When the point defect V_{Te}⁰ in MgPbSeTe [R3m, rhombohedral] (28-atom cell, from the pure elements) is calculated with PBE, the ΔEf is 1.81 eV.
When the point defect Zn_{Cd}⁰ (site 5 of 5) in ZnCd₅SSe₅ [Pm, monoclinic] (24-atom cell, from the pure elements) is calculated with PBEsol, the ΔEf is -0.16 eV.
When a neutral C vacancy (next to 3 Ti and 3 W) in WTi3C4 [R-3m] (32-atom cell, from the pure elements) is calculated with PET-MAD-S 1.6 (machine-learned potential), the ΔEf is 0.10 eV.
When the point defect Sn_{Si}⁰ (next to 2 Ge, 1 Si and 1 Sn) in SnGeSi [Pm, monoclinic] (24-atom cell, from the pure elements) is calculated with LDA (remark: doubtful: it includes the strain energy of another functional's geometry), the ΔEf is -0.19 eV.
We ran TPSS on a neutral Cd interstitial in MgCdGe2As4 [I-4] (32-atom cell, from the pure elements) (remark: doubtful: it includes the strain energy of another functional's geometry) and found that its ΔEf is 2.02 eV.
We ran rev-vdW-DF2 on the point defect Te_{S}⁰ (site 4 of 4) in Zn₄CdS₄Te [Cm, monoclinic] (30-atom cell, from the pure elements) (remark: doubtful: it includes the strain energy of another functional's geometry) and found that its ΔEf is 0.93 eV.
When the point defect V_{Ba}⁰ in double perovskite barium magnesium rhenium oxide (30-atom cell, from the pure elements) is calculated with PBE (remark: doubtful), the ΔEf is 4.45 eV.
When the point defect Ta_{Nb}⁰ in ordered Ta₀.₅Nb₀.₅N [Pmm2, orthorhombic] (32-atom cell, from the pure elements) is calculated with MACE-MPA-0 (machine-learned potential), the ΔEf is -0.05 eV.
When the point defect V_{S}⁰ in ZnCdSSe [R3m, rhombohedral] (28-atom cell, from the pure elements) is calculated with PET-OMat-S (machine-learned potential), the ΔEf is 2.43 eV.
When the point defect Teᵢ⁰ in Hg₅CdTe₆ [P1, triclinic] (24-atom cell, from the pure elements) is calculated with PBEsol (remark: doubtful: the cell, or its vacuum, may be too small for this result), the ΔEf is 1.27 eV.
We ran PET-OMat-S (machine-learned potential) on the point defect V_{Ta}⁰ in WTaN₂ [Pmm2, orthorhombic] (32-atom cell, from the pure elements) and found that its ΔEf is 0.73 eV.
When the point defect V_{Sb}⁰ (site 1 of 5) in ordered In₀.₂Ga₀.₈Sb [Cm, monoclinic] (30-atom cell, from the pure elements) is calculated with r²SCAN (remark: doubtful: it includes the strain energy of another functional's geometry), the ΔEf is 3.08 eV.
When the point defect Si_{Sn}⁰ in GeSi₃C₃Sn [P3m1, trigonal] (32-atom cell, from the pure elements) is calculated with PBEsol, the ΔEf is -2.07 eV.
When the point defect Pt_{Sn}⁰ in half-Heusler SnPtTi (24-atom cell, from the pure elements) is calculated with PBE (remark: doubtful: it includes the strain energy of another functional's geometry), the ΔEf is 2.06 eV.
We ran PET-OMat-S (machine-learned potential) on the point defect W_{Se}⁰ (next to 3 Mo) in ordered W₀.₅Mo₀.₅Se₂ [P6̄m2, hexagonal] (24-atom cell, from the pure elements) (remark: doubtful: it includes the strain energy of another functional's geometry) and found that its ΔEf is 5.40 eV.
When the point defect V_{Se}⁰ (site 1 of 4) in ZnCd₅Se₆ [R3, rhombohedral] (24-atom cell, from the pure elements) is calculated with AM05 (remark: doubtful: it includes the strain energy of another functional's geometry), the ΔEf is 3.04 eV.